## delafossite LaCuO2, Al_Cu defect, 1/8 substitution
DFT-HSE06 results
calculated maximum bandgap in the neighbourhood of the Fermi energy: 2.135 eV
calculated occupied-unoccupied gap: 2.135 eV

## ordered Sc2As0.5Sb0.5Bi (space group #10), Te_Sb defect, 1/4 substitution
DFT-HSE06 results
DOS near EF (about ±0.4 eV): 0.174 states/eV per atom

## (1 0 1) MgSc4Ag surface (space group #123), 12.6 Å thick film
HSE12 results
DOS near EF (about ±0.2 eV): 0.792 states/eV per atom

## ordered AgAlSe1.5S0.5 (space group #5)
PET-OMat-S (machine-learned potential) results
transverse wave speed cT in a polycrystalline solid: 1.976 km/s
θD from the mean sound velocity: 228.4 K

## ScRu6P4 (space group #187), V_Ru^{×} defect (11-fold site), simulation box of 33 atoms
rMS-RPBEl results
DOS near EF (about ±0.4 eV): 0.483 states/eV per atom

## (11-20) ordered Cd0.5Zn0.5S0.75Se0.25 surface (space group #160), 8.0 Å thick film
DFT-r2SCAN results
calculated minimum direct band gap: 2.243 eV

## CuGa3As2Se2 (space group #115), S_As defect, 1/8 substitution
MACE-MPA-0+D3(BJ) (machine-learned potential) results
substitution energy E_sub: -0.40 eV

## Y4Co3Zn (space group Pmm2), neutral Y vacancy (next to 5 Co and 2 Zn), 32-atom cell, from the pure elements
MACE-MPA-0 (machine-learned potential) results
remark: doubtful: it relaxed to a cell whose proportions differ from the given one's by over 8%
formation energy E_f: 2.76 eV

## ordered InSe0.75S0.25 (space group #25)
r²SCAN+D3(BJ) results
calculated maximum bandgap in the neighbourhood of the Fermi energy: 0.921 eV
calculated occupied-unoccupied gap: 0.921 eV

## LaPt2Ga (space group #62), Al_Pt defect (5-fold site), 1/16 substitution
DFT-HSE06 results
DOS near EF (about ±0.4 eV): 0.453 states/eV per atom

## Ta5WMo4 (space group P4/mmm), (110) surface, 9.0 Å film
DFT (LDA) results
remark: doubtful
DOS near EF (about ±0.2 eV): 0.768 states/eV per atom

## (1 1 0) Fe2Ir surface (space group #12), 5.3 Å thick film
DFT-PBEsol results
DOS near EF (about ±0.2 eV): 1.490 states/eV per atom
spin polarization around the Fermi energy: -1.03 %
largest atomic spin magnetic moment: 2.819 μ_B

## Sn5Si7 (space group #25), V_Si^{×} defect (site 4 of 7), simulation box of 24 atoms
DFT-HSE06 results
remark: doubtful: the moment doesn't fit the electron count, so bands are partly filled on this k-mesh
calculated occupied-unoccupied gap: 0.000 eV
net spin magnetization integrated over the cell: 0.500 μ_B
largest atomic spin magnetic moment: 0.056 μ_B

## Pt2NiAgAl6 (space group #156)
DFT-r2SCAN results
calculated bandgap: 0.00 eV

## LaPdBi2, (101)-oriented slab, around 8 Å in thickness, indices relative to the ordered structure's axes, outermost Bi exchanged for As
DFT-PBEsol results
mean NN distance: 2.795 Å
thickness between the outermost atoms: 6.582 Å
distance from a substituted site to the nearest host atom in the film: 2.466 Å

## (11-20) VPdS2 surface (space group #187), 7.7 Å thick film
DFT-HSE06 results
calculated bandgap: 0.00 eV

## (1 0 0) Hf8Si surface (space group #139), 13.9 Å thick film
DFT-HSE06 results
DOS near EF (about ±0.2 eV): 0.672 states/eV per atom

## ZnP2O4H4 (space group Pmma), F substituting for O (2-fold site), 1 in 16
SevenNet-0+D3(BJ) (machine-learned potential) results
substitution energy E_sub: -0.37 eV

## SiSe (silicon monoselenide) (space group #36), nanosheet, thickness 1 layer
r²SCAN+D4 results
conduction band minimum below the vacuum level: 4.12 eV

## GeSb2Te4 (GST124) (space group #55), nanosheet, 2 ML
TASK results
IP: 4.15 eV

## Ga7N2P2As3 (space group #1), S_N defect (site 2 of 2), 1/4 substitution
DFT-HSE06 results
remark: doubtful: it includes the strain energy of another functional's geometry
substitution energy E_sub: -0.90 eV

## TaNbO5 (space group #9), H_i^{×} defect, simulation box of 28 atoms
DFT-r2SCAN results
calculated maximum bandgap in the neighbourhood of the Fermi energy: 2.900 eV
calculated occupied-unoccupied gap: 0.615 eV

## (0 0 1) V11Fe surface (space group #71), 18.6 Å thick film
DFT-r2SCAN results
surface energy: 2.80 J/m^2

## SrAgO2 (space group #123), Mn_Ag defect, 1/8 substitution
PBEsol+DMFT results
largest lasting magnetic moment of any d shell in the paramagnetic regime: 3.947 μ_B
instantaneous d-shell moment (maximum over sites): 4.046 μ_B